DFT results

1. Al3Lu (Pm-3m), stoichiometric crystal: RPBE + transition-state theory with r²SCAN vibrations (remark: the same calculation in r2SCAN missed its lab check on diffusion in compounds; a lower path may exist) Arrhenius activation energy at 300 °C of the net-transport (not tracer) diffusivity of Lu 3.71 eV, log10 of the net-transport (not tracer) diffusivity of Lu in cm²/s at 100 °C -47.1, log10 of the net-transport (not tracer) diffusivity of Lu in cm²/s at 300 °C -29.6, log10 of the net-transport (not tracer) diffusivity of Lu in cm²/s at 400 °C -24.8
2. LuSi (Cmcm), 0.2 at.% excess Lu: PBEsol + transition-state theory with r²SCAN vibrations (remark: the same calculation in r2SCAN missed its lab check on diffusion in compounds; a lower path may exist) Arrhenius activation energy at 300 °C of the net-transport (not tracer) diffusivity of Lu (along c) 2.22 eV, log10 of the net-transport (not tracer) diffusivity of Lu in cm²/s at 100 °C (along c) -33.9, log10 of the net-transport (not tracer) diffusivity of Lu in cm²/s at 300 °C (along c) -23.4, log10 of the net-transport (not tracer) diffusivity of Lu in cm²/s at 400 °C (along c) -20.5